First-principles data

We ran PBEsol on HfSeH2 [R3m] (remark: without LO-TO splitting) and found that its highest zone-center phonon is 1396 cm⁻¹. We ran r2SCAN+SOC on Pt3Zn [Fmmm] and found that its density of states within about 0.4 eV of the Fermi level is 0.840 states/eV per atom. When LuMn2O6 [P-31m] is calculated with SevenNet-0 (machine-learned potential), the bulk modulus is 145 GPa. When ZrPbO4 [I-4m2] is calculated with HSE06+BSE, the binding energy of the lowest direct exciton is 0.404 eV and the refractive index at 589 nm with excitons is 2.428. When ScGaAlN3 [I4mm] (16 GPa) is calculated with HSE06, the calculated band gap is 1.8 eV. We ran r2SCAN on FeRh2Sb [I4/mmm] and found that its calculated band gap is 0.0 eV. When Hf3NbC4 [Cmmm] is calculated with LDA, the density of states within about 0.2 eV of the Fermi level is 0.218 states/eV per atom. When MgV4InN2 [P-6m2] is calculated with LDA (remark: doubtful: it includes the strain energy of another functional's geometry), the formation energy is -0.9 eV per atom. We ran HSE06 on IrAlCu2 [P4mm] and found that its formation energy is -0.4 eV per atom. We ran MS2 on iridium diboride (IrB2) [Pmmn] and found that its density of states within about 0.4 eV of the Fermi level is 0.268 states/eV per atom. When Ba2Mg2Sb2O [P6_3/mmc] is calculated with r2SCAN (remark: without LO-TO splitting), the highest zone-center phonon is 636 cm⁻¹. We ran HSE06 on TaRuAl [I4mm] and found that its calculated band gap is 0.0 eV.